Computed values

| formula | symmetry | theory | electronic density of states near the Fermi level (within about 0.2 eV) [states/eV per atom] |
|---|---|---|---|
| ScRhIn5 | P4/mmm | LDA | 0.310 |